Calculated properties

monoclinic InGa₃SbAs₃ (Pm)
functional: r²SCAN
Sb-site bond length averaged over the 2 nearest neighbours: 2.602 Å